* Ba2CuP2O8, (001) film, about 13 Å thick, with Se for the outermost O: EV93 largest spin moment on one atom 0.460 μB
* TiCoPtAl in R3m: r2SCAN+rVV10 largest spin moment on one atom 1.659 μB
* Sr6PdNi in P-31c, Pt substitutional on Pd, 1 out of 4: r2SCAN+rVV10 largest spin moment on one atom 0.163 μB
* VSnSe4 in C2/m, ultrathin sheet, 1 layer thick: HSE06+D3(BJ) largest spin moment on one atom 1.598 μB
* In2Al5As6Sb in Cm, neutral As vacancy (site 1 of 6), 42-atom cell: r²SCAN largest spin moment on one atom 0.133 μB
* Mg5CuNi2O8 in P4/mmm: HSE (remark: doubtful) largest spin moment on one atom 1.728 μB
* FeCoPtNi in I-4m2, (100) slab, 7.3 Å thick: HISS largest spin moment on one atom 3.512 μB
* hexagonal YGaO3 in P63cm, Se substituting for Ga, 1 in 6: LDA (remark: doubtful: differences from other cells or methods may come from unequal k-meshes, smearings or other settings) largest spin moment on one atom 0.288 μB
* BaLaNiRuO6 in I-4: r2SCAN+rVV10 largest spin moment on one atom 1.773 μB
* KUF6 in R-3: LDA+U largest spin moment on one atom 0.840 μB
* orthorhombic MgGeN2 in Pna2_1, W substitutional on Mg, 1 out of 8: vdW-DF-C09 (remark: doubtful: differences from other cells or methods may come from unequal k-meshes, smearings or other settings) largest spin moment on one atom 1.334 μB
* MgLa2MnO6 in R-3: r2SCAN+rVV10 largest spin moment on one atom 2.585 μB